| formula | symmetry | theory | shear modulus [GPa] | Young's modulus [GPa] |
|---|---|---|---|---|
| TiNb2C2 | C2/c | DFT (r2SCAN) | 100 | 258 |
| Ag3Au5 | Cmmm | DFT (r2SCAN) | 25 | 71 |
| NiV2S4 | C2/m | DFT (r2SCAN) | 55 | 134 |
| cubic Ca6MoO8 | Fm-3m, no. 225 | r2SCAN+rVV10 | 74 | 182 |
| nickelskutterudite (NiAs3) | Im-3 | DFT (r2SCAN) | 57 | 145 |
| triclinic BaF6V | P-1, no. 2 | r2SCAN+U | 20 | 51 |
| tetragonal SiTc2 | I4/mmm, no. 139 | DFT (r2SCAN) | 151 | 387 |
| tetragonal FeMn6N2Zn | P4/mmm, no. 123 | DFT (r2SCAN) | 85 | 207 |
| cubic Fe16Ge7Ta6 | Fm-3m, no. 225 | DFT (r2SCAN) | 65 | 173 |
| monoclinic In2K2O6Pb | C2/m, no. 12 | DFT (r2SCAN) | 39 | 100 |
| Al6O12Sr4Te sodalite | - | DFT (r2SCAN) | 39 | 101 |
| MnGa2 | P4/mmm | DFT (r2SCAN) | 62 | 150 |
| orthorhombic Cs2Te5Th2 | Cmce, no. 64 | r2SCAN+rVV10 | 14 | 35 |
| α-CuGaO2 | - | DFT (r2SCAN) | 66 | 177 |
| rhombohedral O9Sr3Y4 | R3, no. 146 | r2SCAN+rVV10 | 51 | 134 |
| rhombohedral CaCl3Na | R-3, no. 148 | r2SCAN+rVV10 | 11 | 28 |